DFT results

formula  symmetry  system  functional  remark  substitutional energy [eV]
SnSi6Ge7  Cm  C substituting for Ge (site 7 of 7), 1 in 21  r²SCAN+SOC  -  1.4
MgCu5  P6/mmm  Mn dopant on a Mg site (MnMg), site fraction 1/6  HSE06  -  0.5
Cd3S2Se  Fdd2  Te dopant on a Se site (TeSe), site fraction 1/4  PBEsol+D3(BJ)  doubtful: it includes the strain energy of another functional's geometry  0.6
Ga3Al4N7  C2/m  Hg dopant on an Al site (HgAl) (site 2 of 2), site fraction 1/16  PBEsol  -  8.0
Hf2MnIr  P4/mmm  Ni dopant on an Ir site (NiIr), site fraction 1/8  r2SCAN  -  1.3
chalcopyrite CuBSe2  I-42d  I substituting for Se, 1 in 16  r2SCAN  -  2.4
Bi2Se3O10  C2/c  Sb dopant on a Se site (SbSe) (3-fold site), site fraction 1/6  r²SCAN+D3(BJ)-ATM  -  -0.4
ZnN6  P1  C dopant on a N site (CN) (site 5 of 8), site fraction 1/24  PET-OMat-S (machine-learned potential)  -  2.0
La3Zn2Ga  P4/mmm  Ag substituting for Zn, 1 in 8  vdW-DF  doubtful: it includes the strain energy of another functional's geometry  0.2
Ta4CuTe4Se4  I-4m2  Ru substituting for Ta, 1 in 8  PBEsol  -  0.5
Ti3As  I-4  vanadium dopant on a Ti site (next to 2 As and 10 Ti), site fraction 1/24  PET-OMat-S (machine-learned potential)  -  0.4
Rh7Al  Fm-3m  Cu substituting for Rh (next to 2 Al and 10 Rh), 1 in 28  PBEsol  doubtful  0.4
TlSe-type InGaTe2  I4/mcm  Cd substituting for In, 1 in 8  optB86b-vdW  doubtful: it includes the strain energy of another functional's geometry  0.5
HfZr2NbN4  P4/mmm  Na substituting for Zr, 1 in 8  r²SCAN+SOC  doubtful  2.0
MgYRh  Pnma  Zn dopant on a Mg site (ZnMg), site fraction 1/8  PBEsol  -  -0.2
LuVO4  C2/c  Au substituting for Lu, 1 in 4  WC  doubtful: it includes the strain energy of another functional's geometry  11.9
kyanite (Al2SiO5)  -  Ag dopant on an Al site (AgAl) (site 4 of 4), site fraction 1/8  r2SCAN  -  9.8
Ca2GeS4  P21  As substituting for S (site 3 of 4), 1 in 16  HSE06  -  2.3
TaAs  I4_1md  Bi dopant on an As site (BiAs), site fraction 1/18  PET-OMat-S (machine-learned potential)  -  3.0
ordered GaP0.75As0.25  Pm  Si dopant on a P site (SiP) (site 5 of 6), site fraction 1/12  mBEEF  doubtful: it includes the strain energy of another functional's geometry  2.0
Nb3MnSe6  P6_322  Ti dopant on a Nb site (TiNb) (site 2 of 2), site fraction 1/12  PBEsol  -  -0.4
K2BaBiH  P2/m  Rb dopant on a Ba site (RbBa), site fraction 1/6  PET-OMat-S+D3(BJ) (machine-learned potential)  -  0.9
Sr2HfPt4Ge3  C222  Co dopant on a Pt site (CoPt) (site 1 of 3), site fraction 1/12  r2SCAN  -  0.9
Pd7Au  Fm-3m  Pt substituting for Pd (next to 2 Au and 10 Pd), 1 in 28  r2SCAN  -  0.0
Y2PtCu4Ga3  P-4m2  Zr dopant on an Y site (ZrY), site fraction 1/8  HSE06  -  0.8
Bi3Se4  R-3m  Mg dopant on a Bi site (MgBi) (site 1 of 2), site fraction 1/12  optPBE-vdW  doubtful: it includes the strain energy of another functional's geometry  -2.1
NbW3Si8  P4/mmm  As dopant on a Si site (AsSi) (site 4 of 4), site fraction 1/32  HSE06  doubtful: it includes the strain energy of another functional's geometry  0.2
ordered GeS0.25Se0.75  Pm  P dopant on a S site (PS) (site 1 of 2), site fraction 1/4  LDA  doubtful: it includes the strain energy of another functional's geometry  1.5
CaTiGe2O7  C2  N substituting for O (site 2 of 4), 1 in 21  HSE06  doubtful: it includes the strain energy of another functional's geometry  4.8
gupeiite (Fe3Si)  -  Ni dopant on a Si site (NiSi), site fraction 1/8  r2SCAN  -  1.0
CsKPdH4  I-4m2  Ba dopant on a Cs site (BaCs), site fraction 1/4  MACE-MPA-0 (machine-learned potential)  -  -1.2
ordered Mg0.375Cd0.125Zn0.5S  P3m1  Bi dopant on a Mg site (BiMg) (site 1 of 3), site fraction 1/9  r2SCAN  -  4.5